DFT results

[PBE] InGaAsBi(11-20) slab (#160), thickness t = 6.7 Å: E_vac − E_VBM = 4.49 eV
[LDA] molysite (iron(III) chloride), 2D form, 2 ML (remark: not the ground state): E_vac − E_VBM = 7.07 eV
[PBE+D3] bismuth(III) telluride (#166), 2D form, 3 ML: E_vac − E_VBM = 5.02 eV; vs lab value: Bi2Te3 (R-3m): ionisation energy = 5.3 eV (photoemission threshold)
[LDA] Sn3SeTe2(10-10) slab (#164), thickness t = 7.6 Å: E_vac − E_VBM = 5.03 eV
[SCAN] Bi2Se2Te, 2D form: E_vac − E_VBM = 6.18 eV
[HSE06] TiGeO4(100) slab (#65), thickness t = 9.6 Å: E_vac − E_VBM = 8.62 eV
[TPSS] Pb2SSe (P4/nmm), (100) surface, 4.3 Å film: E_vac − E_VBM = 4.76 eV
[HSE06] CdHgTe2(11-20) slab (#156), thickness t = 11.5 Å: E_vac − E_VBM = 5.62 eV
[PBE] BeZn2S2Se(010) slab (#44), thickness t = 11.1 Å: E_vac − E_VBM = 5.83 eV
[PBEsol] lead(II) sulfite(001) slab (#62), thickness t = 6.8 Å: E_vac − E_VBM = 6.14 eV
[r2SCAN+D3(BJ)-ATM] WSSe (#6), 2D form, 2 ML (remark: doubtful): E_vac − E_VBM = 5.18 eV
[r2SCAN] Pb3Sn2SSe4(11-20) slab (#160), thickness t = 8.5 Å: E_vac − E_VBM = 4.57 eV